First-principles data

Within HSE06-D3(BJ) on r2SCAN+rVV10 geometries, a bilayer of GaSe-type Ga2SSe (S-Ga-Ga-Se from the bottom) on H-MoTe2 in AbA AccA stacking (stacking written from the bottom layer up, anion sites capitalized, lattice mismatch fully accommodated by strain) (remark: not checked against measurements; sensitive to the layer spacing, which this method didn't relax) is found to have an energy relative to AbA BaaB stacking of 121.05 meV per unit cell.